Formula; Case; Functional; Remark; Polar angle of the tail axis measured from the substrate normal [deg]
bare (111)-oriented iridium surface; ordered monolayer of the phosphonic acid C8H19O3P (R-PO(OH)2 → RPO3* + H2, R = octyl), areal density 5.24 nm⁻², 1-molecule supercell; rev-vdW-DF2; "this kind of calculation missed its lab check; such tilts were far too large"; 25